First-principles data

* Ru<sub>6</sub>PtNi<sub>2</sub> (space group P-3m1), under an applied pressure of 3 GPa: r2SCAN computed E<sub>g</sub> 0.00 eV